r2SCAN+U gives MnP2O6 (C2/c, monoclinic) (remark: without LO-TO splitting) a highest zone-center phonon frequency of 1322 cm-1.
HSE06+SOC predicts that n-type conduction in Cu(C4H4N2)(SCN) (P21, monoclinic) (remark: The electrons are so heavy that they may hop rather than move in bands, which the calculation assumes) has a Seebeck coefficient at 600 K (doping 1e+18 per cm³) of -796 μV/K, a Seebeck coefficient at 600 K (doping 1e+19 per cm³) of -598 μV/K, a Seebeck coefficient at 600 K (doping 1e+20 per cm³) of -400 μV/K and a Seebeck coefficient at 600 K (doping 1e+21 per cm³) of -200 μV/K.